r2SCAN+rVV10 run on Fe2NiPdAl4 in R-3m finished: modulus of rigidity = 92 GPa, E = 226 GPa
r2SCAN+U run on NaCuMnGeO4 in Pc finished: modulus of rigidity = 22 GPa, E = 62 GPa
DFT (r2SCAN) run on Fe6Co2Al in P-3m1 finished: modulus of rigidity = 84 GPa, E = 217 GPa
DFT (r2SCAN) run on Fe2CoIr3 in Cmmm finished: modulus of rigidity = 118 GPa, E = 305 GPa
r2SCAN+rVV10 run on K2TiO2S in Cmcm finished: modulus of rigidity = 26 GPa, E = 66 GPa
DFT (r2SCAN) run on Zr7N8 in Cmcm finished: modulus of rigidity = 136.2 GPa, E = 344 GPa
r2SCAN+rVV10 run on CsNaPdTe2 in Cmc2_1 finished: modulus of rigidity = 7 GPa, E = 20 GPa
DFT (r2SCAN) run on FeCo5In2N2 in I4/mmm finished: modulus of rigidity = 101 GPa, E = 260 GPa
DFT (r2SCAN) run on WC-type vanadium(III) nitride in P-6m2 finished: modulus of rigidity = 279 GPa, E = 664 GPa [experiment: VN (Fm-3m): shear modulus 159 GPa (isotropic average); VN (NaCl type, Fm-3m): Young's modulus 357 GPa]
r2SCAN+rVV10 run on BaHfSeS2 in P2_12_12_1 finished: modulus of rigidity = 37 GPa, E = 96 GPa
DFT (r2SCAN) run on Mn3CoNi4 in C2/m finished: modulus of rigidity = 61 GPa, E = 161 GPa
DFT (r2SCAN) run on Be2CON2 in Pmc21 finished: modulus of rigidity = 114 GPa, E = 291 GPa
DFT (r2SCAN) run on K3OsNb2O9 in P-3m1 finished: modulus of rigidity = 124 GPa, E = 309 GPa
r2SCAN+U run on V8Si3O16 in P-4m2 finished: modulus of rigidity = 83 GPa, E = 213 GPa
DFT (r2SCAN) run on CuHfMoS4 in Imma finished: modulus of rigidity = 37 GPa, E = 98 GPa
DFT (r2SCAN) run on Co2CuGa4 in P4/mmm finished: modulus of rigidity = 73 GPa, E = 188 GPa